First-principles data

a 4-atom In cluster on bare AlN(10-10), lowest form found, unreacted with the surface by HSE06+D3(BJ)//r2SCAN+rVV10 (remark: the same calculation in r2SCAN+rVV10 missed its lab check; the program warned about an electronic state) => binding energy per atom against isolated adatoms (positive if bound) 0.38 eV